amorphous In-Ga oxide (In:Ga = 2:1), O atom (bonded to 2 In and 1 Ga at 1.84 to 2.21 Å), defect-free, quenched sample 5; r2SCAN with semicore states (remark: such values missed their lab check; a learned potential made the glass); electric quadrupole coupling constant C_Q of the O-17 nucleus 5.39 MHz
amorphous gallium-zinc oxide (1:1 Ga:Zn), O atom (bonded to 2 Ga and 1 Zn; 2.32 Å from the defect) at an O vacancy holding one H (charge -1; as H on metal; the missing O was bonded to 1 Ga and 3 Zn; nearest metals Zn at 1.7 Å, Ga at 1.7 Å, Zn at 1.8 Å, Zn at 2.1 Å and Zn at 3.7 Å); DFT (r2SCAN) (remark: such values missed their lab check; a learned potential made the glass; it may ionize in a larger cell; metals trap two of the electrons); electric quadrupole coupling constant C_Q of the O-17 nucleus 5.44 MHz; electric-field-gradient (EFG) asymmetry η 0.17
amorphous In-Ga-Zn oxide (In:Ga:Zn = 1:4:1), O atom (bonded to 3 Ga at 1.82 to 2.03 Å), defect-free, quenched sample 3; LAK on r2SCAN geometries (remark: such values missed their lab check; a learned potential made the glass); electric quadrupole coupling constant C_Q of the O-17 nucleus 3.50 MHz
amorphous In-Ga-Zn-O (In:Ga:Zn = 3:2:1), O atom (bonded to 1 In and 2 Ga; 3.49 Å from the defect) at interstitial H (charge -1; as H on metal; nearest metals Zn at 1.8 Å, In at 1.8 Å, In at 2.7 Å, Zn at 3.3 Å and Zn at 3.3 Å); HSE06 on r2SCAN geometries (remark: such values missed their lab check; a learned potential made the glass; usually not the lowest form at this charge); electric quadrupole coupling constant C_Q of the O-17 nucleus 5.77 MHz